Ba2Cu6As5 (I4/mmm)
functional: DFT-r2SCAN
spectral reflectance R(λ) at 450 nm: 25 %
spectral reflectance R(λ) at 550 nm: 28 %
spectral reflectance R(λ) at 633 nm: 40 %
spectral reflectance R(λ) at 650 nm: 42 %